Within RPBE on r2SCAN geometries, the (112) coherent twin boundary in molybdenum (space group Im-3m) (2% biaxial compressive strain in the plane) (remark: not checked against measurements) is found to have a fault energy of 508 mJ/m². Within PBEsol on r2SCAN geometries, the (111) ISF in aluminium antimonide (space group F-43m) (2×10²⁰ e⁻/cm³ in the conduction band) (remark: not checked against measurements) is found to have a fault energy of 21.0 mJ/m². The antiphase domain boundary on (112) in gallium monoarsenide (space group F-43m) (rigidly shifted along the boundary plane from the ideal structure, averaged over two inequivalent boundaries) was studied in HSE06 on r2SCAN geometries (remark: not checked against measurements; the cell has little or no gap; the two boundaries charge each other, so it depends on their spacing), where its fault energy equals 723 mJ/m². Within LDA on r2SCAN geometries, the I1 stacking fault on (0001) in Ge (space group P63/mmc) (remark: not checked against measurements) is found to have a fault energy of -42.2 mJ/m². The (4,2) stacking fault on (0001) in carborundum (space group P63mc) (4H stacking, Zhdanov indices ordered towards the Si-face side) was studied in HSE06 on r2SCAN geometries (remark: not checked against measurements), where its fault energy equals 3.7 mJ/m². Within LDA on r2SCAN geometries, the I2 stacking fault on (0001) in CdS (space group P63mc) (under 2% compressive biaxial strain in the plane) (remark: not checked against measurements) is found to have a fault energy of 3.4 mJ/m². The coherent twin boundary through the cations on (111) in NbC (space group Fm-3m) was studied in PBEsol on r2SCAN geometries (remark: not checked against measurements), where its fault energy equals 170 mJ/m². Within HSE06 on r2SCAN geometries, the (0001) I2 intrinsic stacking fault in aluminium nitride (space group P63mc) (p = 10×10²⁰ cm⁻³) (remark: not checked against measurements; the cell has little or no gap) is found to have a fault energy of 233 mJ/m². The shifted (110) APB in aluminum monophosphide (space group F-43m) (translated along the interface relative to the ideal geometry) was studied in LDA on r2SCAN geometries (remark: not checked against measurements), where its fault energy equals 683 mJ/m². The antiphase domain boundary on (110) in gallium(III) antimonide (space group F-43m) (2% biaxial compressive strain in the plane) was studied in LDA on r2SCAN geometries (remark: not checked against measurements), where its fault energy equals 189 mJ/m². an intrinsic-type stacking fault lying on (111) in substitutionally disordered ZB-Ga0.5In0.5Sb (no segregation) was studied in r2SCAN (remark: this method missed its lab check), where its fault energy equals 39.0 mJ/m². The I_1 stacking fault on (0001) in elemental ruthenium (space group P63/mmc) (normal strain of −3% across the plane (negative = compressive), σ_⊥ held at the resulting value and its work included) was studied in LDA on r2SCAN geometries (remark: not checked against measurements), where its fault energy equals 448 mJ/m². Within r2SCAN, the (111) CSF in Ir3Ta (space group Pm-3m) (R = 1/6[11-2]) (remark: this method missed its lab check) is found to have a fault energy of 908 mJ/m². Within RPBE on r2SCAN geometries, the I2 stacking fault on (0001) in a random hcp Ru0.5Re0.5 alloy (without segregation) (remark: the same calculation in r2SCAN missed its lab check) is found to have a fault energy of 487 mJ/m². The (0001) I2 intrinsic stacking fault in gallium mononitride (space group P63mc) (3% out-of-plane tensile strain, with work against the resulting constant stress counted in the energy) was studied in HSE06 on r2SCAN geometries (remark: not checked against measurements), where its fault energy equals 57.6 mJ/m². Within HSE06 on r2SCAN geometries, the (111) coherent twin boundary in indium monoarsenide (space group F-43m) (rotational twin) (remark: not checked against measurements) is found to have a fault energy of 13.0 mJ/m².